the aqueous cleavage of the Si-H bond of Si(BH3⁻)(SiH3)(OH)-H (a cluster model of silicon with boron) by OH⁻ (3 further explicit waters, etchant at 1 mol/L, associative path) was studied in LC-ωPBE-D3(BJ)/SMD//B3LYP-D4 (remark: this method missed its lab check; the change with temperature is unreliable; continuum solvation is poor at so high a charge), where its log10 of the Eyring rate per bond in s⁻¹ (80 °C, 1 mol/L of etchant) equals -1.3.
Within r2SCAN-D4/SMD//B3LYP-D4, the Si-O bond-breaking step in wet etching of SiO₂ (modeled by the Si(OH)₃-OSi(OH)₃ cluster) by liquid water (1 further explicit water, in pure water, associative path) (remark: this method missed its lab check; the change with temperature is unreliable) is found to have a log10 of the Eyring rate per bond in s⁻¹ (80 °C, in pure water) of -2.9 and a log10 of the Eyring rate per bond in s⁻¹ (160 °C, in pure water) of -1.7.
the Sn–O bond-breaking reaction of HF with the Sn(OH)₃-OSn(OH)₂CH₃ cluster (Sn-oxo photoresist model) in water (1 M etchant, 3 more waters treated explicitly, bond from the metal to the incoming group forms first) was studied in r2SCAN-D4/SMD//B3LYP-D4 (remark: this method missed its lab check; the change with temperature is unreliable; rough, as its top isn't a saddle; the metal has fewer neighbors than in many solids, so may react far more easily than its film; the metal may hold too few waters; ωB97M-V's barriers on metals are below measured ones; forms with a further bridge, which can be much lower, were left out), where its log10 of the Eyring rate per bond in s⁻¹ (80 °C, 1 mol/L of etchant) equals 7.2.
Si(OSiH₃)₂F–OSiH₃ + H2O (aqueous Si–O cleavage assisted by HF, SiO₂ cluster model) (3 additional explicit H₂O, etchant at 1 mol L⁻¹, associative reaction path) was studied in LC-ωPBE-D3(BJ)/SMD//B3LYP-D4 (remark: this method missed its lab check; the change with temperature is unreliable), where its log10 of the Eyring rate per bond in s⁻¹ (80 °C, 1 mol/L of etchant) equals 1.0.
Within LC-ωPBE-D3(BJ)/SMD//B3LYP-D4, the aqueous oxidation of the Si-Sb bond of SiH2(OH)-SbH2 (a cluster model of antimony-doped silicon) by H2O2 (reactants plus 3 explicit H2O, etchant conc. 1 M, multistep oxidative route) (remark: this method missed its lab check; the change with temperature is unreliable) is found to have a log10 of the Eyring rate per bond in s⁻¹ (80 °C, 1 mol/L of etchant) of -4.6.
the wet-etch step in which aqueous HF₂⁻ breaks the Si-O bond of the SiO₂ cluster model Si(OSiH₃)₂Cl-OSiH₃ (3 additional explicit H₂O, etchant at 1 mol L⁻¹, associative reaction path) was studied in ωB97M-V/C-PCM//B3LYP-D4 (remark: this method missed its lab check; the change with temperature is unreliable), where its log10 of the Eyring rate per bond in s⁻¹ (80 °C, 1 mol/L of etchant) equals 2.6.
Within PBE0-D3(BJ)/SMD//B3LYP-D4, the aqueous cleavage of the Si-As bond of SiH2(OH)-AsH2 (a cluster model of arsenic-doped silicon) by water (3 additional explicit water molecules, pure water, direct pathway without an adduct) (remark: this method missed its lab check; the change with temperature is unreliable) is found to have a log10 of the Eyring rate per bond in s⁻¹ (80 °C, in pure water) of 0.4 and a log10 of the Eyring rate per bond in s⁻¹ (160 °C, in pure water) of 1.4.
Within ωB97M-V/C-PCM//B3LYP-D4, the wet-etch step in which aqueous OH⁻ breaks the Sc-O bond of the Sc₂O₃ cluster model ScF₂(H₂O)-OSc(OH)₂(H₂O) (3 extra explicit H2O, [etchant] = 1 M, hydrolysis pathway) (remark: this method missed its lab check; the change with temperature is unreliable; the metal has fewer neighbors than in many solids, so may react far more easily than its film; the metal may hold too few waters; ωB97M-V's barriers on metals are below measured ones; forms with a further bridge, which can be much lower, were left out) is found to have a log10 of the Eyring rate per bond in s⁻¹ (80 °C, 1 mol/L of etchant) of 3.5.